Computed values

* Ti2SiGe (C2/m, no. 12), (010) surface plane, 5.4-Å-thick slab: r2SCAN mean distance to the nearest neighbour 2.627 Å, distance between the film's outermost nuclei 3.976 Å, shortest distance between two atoms 2.587 Å
* HfScSi (P6_3/mmc, no. 194), (11-20) surface plane, 9.3-Å-thick slab: PBEsol density of states within about 0.2 eV of the Fermi level 1.167 states/eV per atom
* ZnSn2O3, Va_{O}^0 defect (next to 1 Sn and 3 Zn) in a sheet, calculated in a cell of 36 atoms: PBE (remark: doubtful) ionization potential 4.71 eV
* Zr8CN7 (C2/m, no. 12), B_{N} defect (site 3 of 4), 14.3% B-doped: r2SCAN+rVV10 density of states within about 0.4 eV of the Fermi level 0.276 states/eV per atom
* alpha-quartz SiO2 (P3221), (0001) surface, 9.1 Å film: r2SCAN surface energy 2.58 J/m² [experimental value: SiO2 (quartz, P3121): mean surface energy = 0.78 J/m² (powder)]
* Al2Cu3, (001) slab, ~10 Å thick ({103} of the parent tetragonal lattice), outermost Al replaced by Co: PBEsol spin polarisation near the Fermi level -52.46 %, largest spin moment on one atom 1.151 μB
* 1T-SnSSe, 2D slab, 2-layer stack: r2SCAN+D3(BJ) (remark: doubtful) electron affinity 5.04 eV
* Sc2ZnPb (P4/mmm), (110) surface, 7.4 Å film: LDA work function 4.19 eV
* Bi2Sb2SeS3Te2, 2D slab: PBEsol mean distance to the nearest neighbour 2.771 Å, height between the outermost atoms 7.329 Å, lattice constant a 8.146 Å, lattice constant b 14.10 Å, mean distance from Se to its 3 nearest neighbours 2.834 Å, mean distance from S to its 3 nearest neighbours 2.707 Å
* In2CuLiTe4 (I-4, no. 82): PBE+D3(BJ) elastic Debye temperature 180.6 K
* AlInCdO4 (R3m, no. 160): PBEsol (remark: doubtful: it includes the strain energy of another functional's geometry) formation energy -1.96 eV per atom
* NbTaV2O8 (Pm, no. 6): r2SCAN+rVV10 net magnetic moment 0.31 μB per atom
* skutterudite FeSb3, Cu_{Fe} defect, 1 of 8 replaced: PBEsol substitution energy -0.07 eV
* Nb3TaSe8, 2D slab: rSCAN work function 5.70 eV
* AlB3N4 (P-43m, no. 215): PET-OMAD-S (machine-learned potential) volume 7.0 Å³ per atom
* In2BAs3 (P3m1, no. 156), (11-20) surface plane, 6.1-Å-thick slab: PBE+D3(BJ) electron affinity 4.25 eV